Within r2SCAN+D4, CdHgSSe (R3m) is found to have a calculated band gap of 0.19 eV. A sheet of Ta2SiS2 (bilayer, 180° twist, S on top of S) was studied in LDA (VWN), where its calculated band gap equals 0.00 eV. AlN was studied in GW (G0W0 from PBE), where its calculated band gap equals 5.78 eV. In the lab, AlN (P63mc) shows a band gap of 6.1 eV (wurtzite, 0 K). ZrPdSn (F-43m) was studied in GW (G0W0 from PBE), where its calculated band gap equals 0.73 eV. Nb2AsP (Imm2) was studied in GGA-PBEsol, where its calculated band gap equals 0.00 eV. Zn4S3Se (Cm) was studied in GGA-PBE, where its calculated band gap equals 1.65 eV. Within GGA-PBEsol, NaLiMgGeO4 (Cm) (1 + 1 superlattice) is found to have a calculated band gap of 3.09 eV. MgZnSi2N4 (P3m1) (superlattice, 1/1 stacking) was studied in HSE06@PBE, where its calculated band gap equals 2.28 eV.